Computed values

r2SCAN+D3(BJ)-ATM predicts that the P_O defect in tetragonal rutile SnO₂ (6.25% P) has a cell spin magnetic moment of 1 Bohr magnetons and a maximum local spin moment of 0.522 Bohr magnetons.
vdW-DF2 predicts that the Sc_Sr defect in SrMgSi (space group Pnma, orthorhombic) (1 in 16) (remark: doubtful) has a cell spin magnetic moment of 0.494 Bohr magnetons and a maximum local spin moment of 0.094 Bohr magnetons.
v2-sregTM predicts that the Ba_Rb defect (10-fold site) in Rb₄SSe (space group R-3m, rhombohedral) (1 in 16) (remark: doubtful: the moment doesn't fit the electron count, so bands are partly filled on this k-mesh) has a cell spin magnetic moment of 0.669 Bohr magnetons and a maximum local spin moment of 0.011 Bohr magnetons.
r2SCAN meta-GGA predicts that the W_Ga defect in zinc-blende GaN (1 in 16) (remark: doubtful: the moment doesn't fit the electron count, so bands are partly filled on this k-mesh) has a cell spin magnetic moment of 2.312 Bohr magnetons and a maximum local spin moment of 1.056 Bohr magnetons.
rMS-RPBEl gives the V_Cl× defect in Fr₂NiCl₆ (space group Fm-3m, cubic) (36-atom cell) a cell spin magnetic moment of 1.001 Bohr magnetons and a maximum local spin moment of 0.790 Bohr magnetons.
TASK predicts that Mg substituting for W in scheelite-type BaWO4 (space group I41/a) (12.5% Mg) has a cell spin magnetic moment of 4 Bohr magnetons and a maximum local spin moment of 0.780 Bohr magnetons.
r2SCAN+rVV10 gives Ni substituting for Pb in rock-salt PbSe (space group Fm-3m) (1 in 16) a cell spin magnetic moment of 2 Bohr magnetons and a maximum local spin moment of 1.411 Bohr magnetons.
DFT-LDA predicts that the P_S defect (next to 1 Zn) in Zn₂In₂S₅ (space group R3m, rhombohedral) (1 in 20) (remark: doubtful: the moment doesn't fit the electron count, so bands are partly filled on this k-mesh) has a cell spin magnetic moment of 0.561 Bohr magnetons and a maximum local spin moment of 0.248 Bohr magnetons.